DFT results

At the r²SCAN+rVV10 level, the added Hf atom (originally bonded to 6 F) carrying 2 I (the surface has 2 F fewer) on HfF$_4$(100) with an extra HfF$_4$ formula unit (1.52 nm² cell) shows a Bader charge of the Hf atom of 2.62 e, a total ligand charge from Bader analysis of -0.98 e, a Δz of the Hf atom (positive outward) of 0.27 angstrom, a minimum bond length of the Hf atom to the surface of 2.05 angstrom and a number of bonds still linking the Hf atom to the surface of 3.